First-principles data

When the reaction CCHCHCHCO* → CCHCHCHC* + O* on Rh(111) is calculated with harmonic transition-state theory on optB88-vdW//rev-vdW-DF2 (remark: the same calculation in rev-vdW-DF2 missed its lab check on barriers), the log10 k_fwd (s⁻¹) at 200 °C is -0.9, the log10 k_fwd (s⁻¹) at 300 °C is 1.6, the log10 k_fwd (s⁻¹) at 400 °C is 3.4 and the log10(k_rev/s⁻¹) at 300 °C, per site at unit coverages is -1.7.
When clean amorphous InGaZnO₄ with adsorbed N₂O (coverage 0.86 per nm², intact) is calculated with ωB97M-V//r²SCAN+rVV10 (remark: not checked against measurements; one small patch, and a learned potential made the glass), the adsorption energy, negative when adsorption is favourable is -0.54 eV.
We ran r²SCAN + a Boltzmann size-effect model on B27 TiSi ((001) top surface, current in that plane and perpendicular to [010], single crystal with fully diffuse surfaces) (remark: not checked against measurements; its bulk resistivity comes from a calculation that missed its lab check) and found that its resistivity of a 5 nm wide square wire at 295 K is 84.6 μΩ·cm, its resistivity of a 10 nm wide square wire at 295 K is 52.6 μΩ·cm and its resistivity of a 20 nm wide square wire at 295 K is 36.2 μΩ·cm.
When titanium-doped ZrO₂ in the polar Pca2_1 phase, Ti on 6.25% of cation sites ((001) film at +3% biaxial strain, one quasi-random Zr30Ti2O64 cell, uniform polarization reversal through the tetragonal structure) is calculated with LDA (remark: not checked against measurements; the tetragonal structure is no minimum here, so the path may pass by others), the energy difference between the reversed and initial states at fixed dopant positions is 3.4 meV per formula unit and the spontaneous polarization P_s (half the switched charge along c) is 42.8 μC/cm2.